{"formula": "vacancy-compensated Mg-doped Pca2₁ ZrO2, Mg on 3.12% of cation sites and vacancies on 1.56% of O sites", "case": "(111) film, biaxial strain ε = 0%, one quasi-random cation arrangement in a Zr31MgO63 cell", "xc": "DFT-LDA", "remark": "not checked against measurements", "computed energy band gap (counting any defect levels) [eV]": 3.6}
{"formula": "monoclinic hafnium oxide", "sg": "P2_1/c, No. 14", "case": "C_O center, charge +3, spin 1/2, on the O site with 3 Hf at a mean 2.08 Å, about C1 symmetry, nucleus: Hf with 6 O at 2.02 to 2.28 Å and 1 C at 2.45 Å, 2.45 Å from the atom with the most spin", "xc": "DD-PBE0 on HSE06 geometries", "N↑ − N↓ in the atom's Voronoi cell [electrons]": 0.051}
{"formula": "a free-standing (110) film of 4 cation layers cut from tetragonal (P42/nmc) Hf0.5Zr0.5O2", "case": "indexed on a 3.6 × 3.6 × 5.2 Å cell, Hf and Zr in alternate planes, with 2 H2O taken up on each face per 26 Å² cell", "xc": "r2SCAN+rVV10", "remark": "not checked against measurements; sensitive to the arrangement of H; the k-mesh can miss a band edge", "electron affinity E_vac − EC (bulk EC, avg. of both faces) [eV]": 1.10}
{"formula": "amorphous In-Ga-Zn oxide (In:Ga:Zn = 1:3:6)", "case": "In atom (bonded to 5 O; 3.98 Å from the defect) at an O vacancy (charge 0; the missing O was bonded to 4 Zn; nearest metals Zn at 1.6 Å, Zn at 1.7 Å, Zn at 1.8 Å, Zn at 1.9 Å and Zn at 2.7 Å)", "xc": "r²SCAN", "remark": "such values missed their lab check, which had only other elements; a learned potential made the glass; the sign means little, as η is near 1", "indium-115 quadrupolar coupling C_Q [MHz]": -256, "asymmetry parameter η of the electric field gradient tensor": 0.99}